Calculated properties

| formula | symmetry | theory | remark | ΔE (vs. Cmce phase) [meV per atom] |
|---|---|---|---|---|
| CS$_{2}$ | Pa$\bar{3}$ | r2SCAN+rVV10 | - | 1386 |
| Br | I4/mmm | HSE06+D3(BJ) | doubtful: it includes the strain energy of another functional's geometry | 320.5 |